DFT results

- tetragonal ZnO (P4_2/mnm, tetragonal): GW (G0W0 from PBE) calculated VBM–CBM gap 1.87 eV [measured: ZnO (wurtzite, P63mc): band gap = 3.35 eV (300 K, direct)]
- tetragonal Ca2ZnN2 (I4/mmm, tetragonal), +1.6% (001) biaxial strain: DFT-PBEsol εzz (z normal to the (001) plane) -0.558 %
- trigonal Hg5Zn3S7Se (P3m1, trigonal): Stillinger-Weber (force field) incompressibility 78 GPa
- trigonal SrAlSnH (P3m1, trigonal): DFT-r2SCAN Debye temperature derived from elastic moduli 328.0 K